First-principles data

formula	symmetry	system	functional	remark	result
amorphous-phase InGaZnO4	-	O atom (of a hydroxyl; neighbours Ga at 2.01 Å (which has 5 O), Zn at 2.01 Å (4 O), Zn at 2.10 Å (5 O); H at 0.971 Å; 0.97 Å from the defect) at interstitial H (charge +1; as a hydroxyl; nearest metals Ga at 2.4 Å, Zn at 2.4 Å, Zn at 2.5 Å, Zn at 2.8 Å and Ga at 2.9 Å)	r2SCAN with half a core hole	such values missed their lab check; a learned potential made the glass	shift in the O K-edge absorption threshold with respect to the same atom without the defect 2.10 eV; change in oxygen K-edge X-ray absorption centroid energy from that of the same atom without the defect 1.31 eV
H2 adsorbed on Si-terminated CoSi2(111) precovered with 16.1 Si per nm²	-	1.12 nm² cell	optB88-vdW//rev-vdW-DF2	the same calculation in rev-vdW-DF2 missed its lab check on clean surfaces	adsorption energy (negative values indicate binding) -0.05 eV; change in adsorbate binding energy from the clean surface (positive = weakened, negative = strengthened) 0.01 eV
(010) facet of YF3	-	reaction YI* + 2 F* → Y vacancy + YF2I(g) at a top Y atom (originally bonded to 8 F), surface unit cell of 1.66 nm²	rev-vdW-DF2//r2SCAN+rVV10	not checked against measurements	ΔE_des of the etch product 5.46 eV
elementary step CHNHCHC* + * → CCHNHC* + H* on Ni(111)	-	-	optB88-vdW//rev-vdW-DF2	the same calculation in rev-vdW-DF2 missed its lab check	barrier height from the adsorbed reactant to the transition state 0.55 eV
adsorbate-free Ru(0001)	-	surface Ru atom (bonded to 9 Ru, and to Se of the adsorbate; level with the adsorbate-free surface's top heavy atom) beside reacted H2Se (split into Se (on Ru) and 2 × H (on Ru)), adsorption density 0.99 nm⁻²	RPBE ΔSCF on r2SCAN+rVV10 geometries	its lab check passed, but had no case like this; other products may be lower	EB(Ru 3d5/2) (EF = 0, calibrated to one experimental line) 279.72 eV; Ru 3d5/2 binding energy shift relative to the substrate peak -0.28 eV
180° domain wall on the (10-10) plane in wurtzite SiC	-	m-plane IDB*, +2% basal-plane biaxial strain	LDA on r2SCAN+rVV10 geometries	not checked against measurements	areal energy density of the domain wall 444.7 mJ/m²; domain-wall migration barrier per unit area 869.1 mJ/m²
wurtzite-type ZnO with beryllium substituted on 4.17% of the cation sites	-	zero pressure, one Zn46Be2O48 SQS	r2SCAN+rVV10	-	mean atomic charge of Zn from Bader analysis 1.29 e; mean atomic charge of Be from Bader analysis 1.77 e; mean atomic charge of O from Bader analysis -1.31 e
bare GaN (10-10) substrate	-	surface N atom (bonded to H and 3 Ga; level with the adsorbate-free surface's top heavy atom) beside reacted acetic acid (split into C2H3O2 (on Ga) and H (on N)), adsorption density 1.01 nm⁻²	r2SCAN on r2SCAN+rVV10 geometries	other products may be lower	net Bader charge of the nitrogen atom in the ground state -1.50 e; Bader charge on N in the core-hole state, including the charge of the hole -1.32 e
gas-phase reaction Al(acac)I2 → AlI2 + acac	-	acac: acetylacetonate	a collision-limit estimate on ωB97M(2)//PBE0-D3(BJ) with Lindemann falloff	not checked against measurements	log10 of the upper limit to the rate constant in s⁻¹ at 300 °C in 100 Pa of N2 -30.3
(213) VAl3 surface	I4/mmm, No. 139	outer planes as cut: Al/Al/V/Al at depths of 0.0/0.4/0.7/1.1 Å, axes: 3.8 × 3.8 × 8.3 Å	optB88-vdW//rev-vdW-DF2	not checked against measurements	surface energy σ (at mid-range chemical potentials) 1.7 J m⁻²
a-Si3N4 slab terminated by NH2 (4.3 nm⁻²) and NH (4.3 nm⁻²)	-	reaction N-H* + MoO2Br2 → N-MoO2Br* + HBr at a full inhibitor layer of acetic acid (bound by AcOH + NH2* → C2H3O2* + NH3; 4.3 per nm²), at a gas pressure of 10 Pa, in a 1.16 nm² simulation cell	transition-state theory on r2SCAN+rVV10	not checked against measurements; its edge-sharing tetrahedra may be unusually reactive; one patch of a glass that a learned potential made; the slab has a lower form; with estimated vibrations	common logarithm of the net per-site reaction rate in s⁻¹ at 250 °C, competition from other reactions ignored -5.2; common logarithm of the net per-site reaction rate in s⁻¹ at 400 °C, competition from other reactions ignored -4.2; common logarithm of the net per-site reaction rate in s⁻¹ at 550 °C, competition from other reactions ignored -3.5
amorphous In-Zn oxide (In:Zn = 1:5)	-	O atom (neighbours Zn at 1.93 Å (which has 4 O), Zn at 1.96 Å (4 O), Zn at 1.98 Å (4 O), Zn at 2.07 Å (4 O); 2.62 Å from the defect) at interstitial H (charge 0; as H on metal; nearest metals Zn at 1.7 Å, Zn at 1.8 Å, Zn at 2.1 Å, Zn at 3.0 Å and Zn at 3.1 Å)	r2SCAN meta-GGA	a learned potential made the glass; the structure isn't a minimum in HSE06; this form is never the stable one in HSE06	¹⁷O Fermi contact term -16.7 MHz; principal ¹⁷O hyperfine coupling constant of smallest magnitude 0.0 MHz; intermediate-magnitude principal value of the ¹⁷O hyperfine tensor 0.3 MHz; ¹⁷O hyperfine principal value (largest in magnitude) -50.5 MHz